the gas-phase dissociation 2-C4F6⁻ → CF3CCCF2⁻ + F (parent molecule: hexafluoro-2-butyne) was studied in ωB97M-V//ωB97X-D3(BJ) (remark: not checked against measurements), where its dissociation energy at 0 K equals 3.57 eV.

An O atom (bonded to 1 In, 1 Ga and 1 Zn; 2.92 Å from the defect) at an O vacancy holding one H (charge -1; as H on metal; the missing O was bonded to 2 In and 1 Zn; nearest metals In at 1.9 Å, Zn at 2.2 Å, In at 2.2 Å, Ga at 3.3 Å and Ga at 3.6 Å) in amorphous-phase InGaZnO4 was studied in LAK on r2SCAN geometries (remark: such values missed their lab check; a learned potential made the glass; it may ionize in a larger cell; metals trap two of the electrons, and in HSE06 such forms are almost never as stable as charge +1; includes a lasting rearrangement of the glass), where its quadrupole coupling C_Q of ¹⁷O equals 5.07 MHz.

an isolated Cu adatom on strained W(110) (in-plane ε_xx = ε_yy = −3%) was studied in RPBE (remark: the same calculation in r2SCAN+rVV10 missed its lab check on metal adatoms), where its adsorption energy from the free atom (negative if bound) equals -3.033 eV.

the TS structure for the gas-phase reaction between WF6 and Si(NH2)4 forming W(NHSi(NH2)3)F5 with loss of HF (singlet path; second reactant: a molecular model of an amino group; surface modeled: silicon nitride) was studied in ωB97X-D3(BJ) (remark: another of the model's groups binds in the highest saddle, which may lie too low), where its W-F distance (breaking bond) equals 2.33 Å, its W-F Mayer bond order (breaking bond) equals 0.39, its H-N distance (breaking bond) equals 1.29 Å, its H-N Mayer bond order (breaking bond) equals 0.41, its W-N distance (forming bond) equals 2.14 Å and its W-N Mayer bond order (forming bond) equals 0.77.

Within PBE0-D3(BJ)//ωB97X-D3(BJ), the gas-phase dissociative ionization e⁻ + ZnF(NH2) → Zn(NH2)⁺ + F + 2 e⁻ (remark: not checked against measurements) is found to have a thermochemical threshold energy at 0 K of 13.24 eV.

solid C13H36Si4 (SMILES C[Si](C)(C)C([Si](C)(C)C)([Si](C)(C)C)[Si](C)(C)C) (crystallizing as discrete molecules in P213, with Z = 4 for the primitive cell) was studied in rev-vdW-DF2 (remark: this method missed its lab check on differences between like compounds; this functional's sublimation energies depend on the pseudopotentials), where its static sublimation energy (no vibrations) equals 108.9 kJ/mol, its sublimation enthalpy at 298 K equals 104.2 kJ/mol, its energy to separate the crystal into unrelaxed molecules equals 109.8 kJ/mol and its energy change of a free molecule on relaxing from its shape in the crystal equals -0.9 kJ/mol.

Zr on the Si site (ZrSi) in beta-Si3N4 (charge 0, atom: N with 3 Si at 1.76 to 1.77 Å and 1 Zr at 2.83 Å, 2.8 Å from the defect) was studied in DFT-r2SCAN, where its Bader charge of N (ground state) equals -2.31 e and its change in the Bader charge of N (from the perfect crystal) equals 0.00 e.

Within DFT-r2SCAN, a defect pair of interstitial O and Ge on the Ga site (O_i–Ge_Ga) in beta-Ga2O3 (C2/m) (lowest-energy configuration for each charge state) (remark: not checked against measurements) is found to have a lowest principal value of the elastic dipole (positive if it expands the crystal) (charge -1, Fermi level at the valence band top) of 7.5 eV, a middle principal value of the elastic dipole (positive if it expands the crystal) (charge -1, Fermi level at the valence band top) of 15.1 eV and a highest principal value of the elastic dipole (positive if it expands the crystal) (charge -1, Fermi level at the valence band top) of 15.9 eV.

tolbachite (CuCl2) (C2/m) was studied in r2SCAN+rVV10//rev-vdW-DF2 (remark: not checked against measurements; open d shells are described poorly without a U), where its harmonic free energy of formation at 200 °C (from solid Cu and Cl2 gas at 1 bar) equals -0.561 eV/atom, its harmonic free energy of formation at 300 °C (from solid Cu and Cl2 gas at 1 bar) equals -0.513 eV/atom and its harmonic free energy of formation at 400 °C (from solid Cu and Cl2 gas at 1 bar) equals -0.465 eV/atom.

Within RPBE//PBE0-D3(BJ), the gas-phase reaction Al(CH3CH(CH2)CH3)2(CH3) → Al(CH3CH(CH2)CH3)(CH3)2 + CH3CHCH2 (remark: the same calculation in ωB97M-V missed its lab check on main-group barriers) is found to have an activation enthalpy at 298 K (one step) of 134.5 kJ/mol.

Within DFT-r2SCAN, V_O in amorphous In-Ga-Zn-O (In:Ga:Zn = 5:1:3 at. ratio) (remark: a learned potential made the glass; not checked against measurements) is found to have a standard deviation over samples of the long-range migration barrier from the deepest site (charge +2) of 0.22 eV.

the Σ27 (115)[1-10] symmetric tilt grain boundary in CsCl-type RhAl was studied in RPBE (remark: not checked against measurements), where its grain boundary energy equals 1.231 J/m².